First-principles data

r2SCAN+rVV10 run on P-4m2 AlInAs₂(100) [zincblende (110)]/P4₂/mnm FeGa₃(001) finished: work of separation = 1.62 J/m², shortest distance across = 2.42 Å, interface dipole = 0.430 eV